Simulation summary

Formula	Space group	Method	Remark	Highest zone-center phonon [cm-1]
NiAuAl2	R3m	DFT-HSE06	without LO-TO splitting	352